Compound & Symmetry & Functional & Result \\
\hline
ScZrNiRu & Pmmm & r²SCAN & elastic stiffness C44 50.1 GPa; elastic stiffness C55 54.9 GPa; elastic stiffness C66 61.4 GPa \\
C$_{11}$H$_{10}$F$_2$O$_2$ & P$\bar{1}$ & r2SCAN+rVV10 & elastic stiffness C44 4.2 GPa; elastic stiffness C55 10.1 GPa; elastic stiffness C66 6.7 GPa; elastic stiffness C14 -2.2 GPa; elastic stiffness C15 3.4 GPa; elastic stiffness C16 -3.2 GPa \\
Ta$_5$Fe & C2/m & r²SCAN & elastic stiffness C44 65.5 GPa; elastic stiffness C55 66.9 GPa; elastic stiffness C66 62.9 GPa; elastic stiffness C15 -4.6 GPa; elastic stiffness C25 3.6 GPa; elastic stiffness C35 1.5 GPa \\
KTlCdGeTe$_4$ & I222 & r2SCAN+rVV10 & elastic stiffness C11 61.4 GPa; elastic stiffness C12 14.0 GPa; elastic stiffness C13 13.2 GPa; elastic stiffness C22 39.0 GPa; elastic stiffness C23 17.1 GPa; elastic stiffness C33 37.9 GPa \\
Sc4CN & P2/m & r²SCAN & elastic stiffness C11 175 GPa; elastic stiffness C12 27.2 GPa; elastic stiffness C13 26.7 GPa; elastic stiffness C22 230 GPa; elastic stiffness C23 57.1 GPa; elastic stiffness C33 233 GPa \\
HgAsP & P$\bar{1}$ & r2SCAN+rVV10 & elastic stiffness C44 7.3 GPa; elastic stiffness C55 9.3 GPa; elastic stiffness C66 44.9 GPa; elastic stiffness C14 -1.5 GPa; elastic stiffness C15 -0.4 GPa; elastic stiffness C16 5.5 GPa \\
Sc$_6$Zn$_5$Sn & Cmmm & r²SCAN & elastic stiffness C11 161 GPa; elastic stiffness C12 18.1 GPa; elastic stiffness C13 69.3 GPa; elastic stiffness C22 155 GPa; elastic stiffness C23 63.0 GPa; elastic stiffness C33 112 GPa \\
C30H30N2O16Y2 & P-1 & r2SCAN+rVV10 & elastic stiffness C45 -8.1 GPa; elastic stiffness C46 6.8 GPa; elastic stiffness C56 -0.2 GPa \\
C10H6Ag2N10O6 & C2/c & r2SCAN+rVV10 & elastic stiffness C46 0.4 GPa \\
NiPdSi$_2$ & Pmc2$_1$ & r²SCAN & elastic stiffness C44 118 GPa; elastic stiffness C55 102 GPa; elastic stiffness C66 104 GPa \\
Ni$_2$Se$_3$O$_8$ & C2/c & r2SCAN+U & elastic stiffness C44 31.2 GPa; elastic stiffness C55 39.7 GPa; elastic stiffness C66 18.7 GPa; elastic stiffness C15 -2.0 GPa; elastic stiffness C25 1.9 GPa; elastic stiffness C35 -13.2 GPa \\
Ca$_3$In$_2$Ge$_4$ & C2/m & r²SCAN & elastic stiffness C44 15.9 GPa; elastic stiffness C55 29.9 GPa; elastic stiffness C66 32.3 GPa; elastic stiffness C15 -2.5 GPa; elastic stiffness C25 -7.4 GPa; elastic stiffness C35 -1.1 GPa \\